How well do first-principles methods describe CdSnP2 (I-42d)?

Lattice thermal conductivity at 300 K
- calculated, Boltzmann equation in PET-MAD, on a structure that the potential relaxed and DFT didn't, by the Boltzmann equation in a learned potential: 17.62 W/(m K)
- expt.: 14 W/(m K) (thermal conductivity, chalcopyrite, 300 K)